First-principles data

MoSSe [P3m1]
functional: PBE+D3(BJ)
calculated direct band gap: 1.044 eV